DFT results

Formula; Space group; Case; Functional; Result
Ge₂STe; Pmc2₁; atomically thin sheet, 1 monolayer; HSE06; calculated band-gap energy 1.40 eV
Nb₂Te₃; C2/m; (100)-oriented surface, 12.4 Å thick film; optB88-vdW; mean density of states in a window of roughly ±0.2 eV centred on EF 0.497 states/eV per atom